With PBEsol, we obtain for the (010) Si2GeN4 surface (P2_1/m) (d_slab = 6.0 Å) an ionization energy of 6.4 eV. Calculations on the (100) ordered Mg0.4Cd0.4Hg0.2Te0.2Se0.8 surface (C2) (d_slab = 9.7 Å) with r2SCAN yield an ionization energy of 6.1 eV.